ordered Hf$_{0.5}$Zr$_{0.5}$C (R$\bar{3}$m); DFT-PBE; density of states within about 0.2 eV of the Fermi level: 0.144 states/eV per atom
PtNiSi$_{4}$ (R$\bar{3}$m); LAK (remark: doubtful: it includes the strain energy of another functional's geometry); formation energy: -0.22 eV per atom